Simulation summary

According to a learned potential, quasi-harmonic to first order, on a structure that the potential relaxed and DFT didn't, Cu4Hg2Zn (R-3) has a mean linear thermal expansion at 300 K by a learned potential of 22.8 10⁻⁶/K, a mean Grüneisen parameter at 300 K by a learned potential of 2.63, a thermal pressure coefficient at 300 K by a learned potential of 7.20 MPa/K, a thermal expansion along a at 300 K by a learned potential of 23.0 10⁻⁶/K, a thermal expansion along b at 300 K by a learned potential of 23.0 10⁻⁶/K and a thermal expansion along c at 300 K by a learned potential of 22.4 10⁻⁶/K. According to a learned potential, quasi-harmonic to first order, on a structure that the potential relaxed and DFT didn't, Cs2CaCdF6 (Fm-3m) has a mean linear thermal expansion at 300 K by a learned potential of 14.4 10⁻⁶/K, a mean linear thermal expansion from 300 to 1000 K by a learned potential of 15.6 10⁻⁶/K, a mean Grüneisen parameter at 300 K by a learned potential of 1.24, a thermal pressure coefficient at 300 K by a learned potential of 2.62 MPa/K, a thermal expansion along a at 300 K by a learned potential of 14.4 10⁻⁶/K and a thermal expansion along b at 300 K by a learned potential of 14.4 10⁻⁶/K. At the a learned potential, quasi-harmonic to first order, on a structure that the potential relaxed and DFT didn't level, MgAl6SnSb8 (P-42m) shows a mean linear thermal expansion at 300 K by a learned potential of 4.2 10⁻⁶/K, a mean linear thermal expansion from 300 to 1000 K by a learned potential of 4.8 10⁻⁶/K, a mean Grüneisen parameter at 300 K by a learned potential of 0.54, a thermal pressure coefficient at 300 K by a learned potential of 0.69 MPa/K, a thermal expansion along a at 300 K by a learned potential of 4.3 10⁻⁶/K and a thermal expansion along b at 300 K by a learned potential of 4.3 10⁻⁶/K. According to a learned potential, quasi-harmonic to first order, on a structure that the potential relaxed and DFT didn't, Cu4Hg2Sn (Cmcm) has a mean linear thermal expansion at 300 K by a learned potential of 17.5 10⁻⁶/K, a mean Grüneisen parameter at 300 K by a learned potential of 2.08, a thermal pressure coefficient at 300 K by a learned potential of 4.95 MPa/K, a thermal expansion along a at 300 K by a learned potential of 14.7 10⁻⁶/K, a thermal expansion along b at 300 K by a learned potential of 17.8 10⁻⁶/K and a thermal expansion along c at 300 K by a learned potential of 19.9 10⁻⁶/K. At the a learned potential, quasi-harmonic to first order, on a structure that the potential relaxed and DFT didn't level, SrCu4Zn2 (Pnma) shows a mean linear thermal expansion at 300 K by a learned potential of 20.5 10⁻⁶/K, a mean Grüneisen parameter at 300 K by a learned potential of 1.83, a thermal pressure coefficient at 300 K by a learned potential of 4.54 MPa/K, a thermal expansion along a at 300 K by a learned potential of 24.3 10⁻⁶/K, a thermal expansion along b at 300 K by a learned potential of 18.2 10⁻⁶/K and a thermal expansion along c at 300 K by a learned potential of 18.9 10⁻⁶/K. According to a learned potential, quasi-harmonic to first order, on a structure that the potential relaxed and DFT didn't, Mg3HfNi8Ga4 (Pm-3m) has a mean linear thermal expansion at 300 K by a learned potential of 14.9 10⁻⁶/K, a mean linear thermal expansion from 300 to 1000 K by a learned potential of 15.6 10⁻⁶/K, a mean Grüneisen parameter at 300 K by a learned potential of 2.00, a thermal pressure coefficient at 300 K by a learned potential of 5.93 MPa/K, a thermal expansion along a at 300 K by a learned potential of 14.9 10⁻⁶/K and a thermal expansion along b at 300 K by a learned potential of 14.9 10⁻⁶/K. According to a learned potential, quasi-harmonic to first order, on a structure that the potential relaxed and DFT didn't, Sc3Co4Cu (Im-3m) has a mean linear thermal expansion at 300 K by a learned potential of 12.7 10⁻⁶/K, a mean linear thermal expansion from 300 to 1000 K by a learned potential of 13.3 10⁻⁶/K, a mean Grüneisen parameter at 300 K by a learned potential of 1.66, a thermal pressure coefficient at 300 K by a learned potential of 4.56 MPa/K, a thermal expansion along a at 300 K by a learned potential of 12.7 10⁻⁶/K and a thermal expansion along b at 300 K by a learned potential of 12.7 10⁻⁶/K. At the a learned potential, quasi-harmonic to first order, on a structure that the potential relaxed and DFT didn't level, Ca4Al6O12Te (I-43m) shows a mean linear thermal expansion at 300 K by a learned potential of -0.6 10⁻⁶/K, a mean linear thermal expansion from 300 to 1000 K by a learned potential of 0.8 10⁻⁶/K, a mean Grüneisen parameter at 300 K by a learned potential of -0.090, a thermal pressure coefficient at 300 K by a learned potential of -0.16 MPa/K, a thermal expansion along a at 300 K by a learned potential of -0.6 10⁻⁶/K and a thermal expansion along b at 300 K by a learned potential of -0.6 10⁻⁶/K. At the a learned potential, quasi-harmonic to first order, on a structure that the potential relaxed and DFT didn't level, tantalum oxynitride (P21/c) shows a mean linear thermal expansion at 300 K by a learned potential of 4.0 10⁻⁶/K, a mean linear thermal expansion from 300 to 1000 K by a learned potential of 5.1 10⁻⁶/K, a mean Grüneisen parameter at 300 K by a learned potential of 1.26 and a thermal pressure coefficient at 300 K by a learned potential of 3.45 MPa/K. According to a learned potential, quasi-harmonic to first order, on a structure that the potential relaxed and DFT didn't, La3Co8 (Im-3m) has a mean linear thermal expansion at 300 K by a learned potential of 13.7 10⁻⁶/K, a mean linear thermal expansion from 300 to 1000 K by a learned potential of 14.1 10⁻⁶/K, a mean Grüneisen parameter at 300 K by a learned potential of 1.46, a thermal pressure coefficient at 300 K by a learned potential of 3.56 MPa/K, a thermal expansion along a at 300 K by a learned potential of 13.7 10⁻⁶/K and a thermal expansion along b at 300 K by a learned potential of 13.7 10⁻⁶/K. According to a learned potential, quasi-harmonic to first order, on a structure that the potential relaxed and DFT didn't, Mo2BP3O12 (P63/m) has a mean linear thermal expansion at 300 K by a learned potential of 5.7 10⁻⁶/K, a mean linear thermal expansion from 300 to 1000 K by a learned potential of 7.2 10⁻⁶/K, a mean Grüneisen parameter at 300 K by a learned potential of 0.46, a thermal pressure coefficient at 300 K by a learned potential of 0.98 MPa/K, a thermal expansion along a at 300 K by a learned potential of 6.8 10⁻⁶/K and a thermal expansion along b at 300 K by a learned potential of 6.8 10⁻⁶/K. At the a learned potential, quasi-harmonic to first order, on a structure that the potential relaxed and DFT didn't level, OsSb2 (Pnnm) shows a mean linear thermal expansion at 300 K by a learned potential of 6.2 10⁻⁶/K, a mean linear thermal expansion from 300 to 1000 K by a learned potential of 6.4 10⁻⁶/K, a mean Grüneisen parameter at 300 K by a learned potential of 1.42, a thermal pressure coefficient at 300 K by a learned potential of 2.63 MPa/K, a thermal expansion along a at 300 K by a learned potential of 6.6 10⁻⁶/K and a thermal expansion along b at 300 K by a learned potential of 6.1 10⁻⁶/K. At the a learned potential, quasi-harmonic to first order, on a structure that the potential relaxed and DFT didn't level, magnesium thioaluminate (Cmcm) shows a mean linear thermal expansion at 300 K by a learned potential of 7.3 10⁻⁶/K, a mean linear thermal expansion from 300 to 1000 K by a learned potential of 8.2 10⁻⁶/K, a mean Grüneisen parameter at 300 K by a learned potential of 0.44, a thermal pressure coefficient at 300 K by a learned potential of 0.68 MPa/K, a thermal expansion along a at 300 K by a learned potential of 4.5 10⁻⁶/K and a thermal expansion along b at 300 K by a learned potential of 13.8 10⁻⁶/K. According to a learned potential, quasi-harmonic to first order, on a structure that the potential relaxed and DFT didn't, beta-HfB2O5 has a mean linear thermal expansion at 300 K by a learned potential of 3.8 10⁻⁶/K, a mean linear thermal expansion from 300 to 1000 K by a learned potential of 5.5 10⁻⁶/K, a mean Grüneisen parameter at 300 K by a learned potential of 1.03 and a thermal pressure coefficient at 300 K by a learned potential of 2.72 MPa/K. According to a learned potential, quasi-harmonic to first order, on a structure that the potential relaxed and DFT didn't, Sc2SnS5 (C2/m) has a mean linear thermal expansion at 300 K by a learned potential of 8.4 10⁻⁶/K, a mean linear thermal expansion from 300 to 1000 K by a learned potential of 9.1 10⁻⁶/K, a mean Grüneisen parameter at 300 K by a learned potential of 0.63 and a thermal pressure coefficient at 300 K by a learned potential of 1.05 MPa/K. At the a learned potential, quasi-harmonic to first order, on a structure that the potential relaxed and DFT didn't level, ordered K0.75Na2.25Bi (Pm-3m) shows a mean linear thermal expansion at 300 K by a learned potential of 44.6 10⁻⁶/K, a mean Grüneisen parameter at 300 K by a learned potential of 1.81, a thermal pressure coefficient at 300 K by a learned potential of 2.48 MPa/K, a thermal expansion along a at 300 K by a learned potential of 44.6 10⁻⁶/K, a thermal expansion along b at 300 K by a learned potential of 44.6 10⁻⁶/K and a thermal expansion along c at 300 K by a learned potential of 44.6 10⁻⁶/K.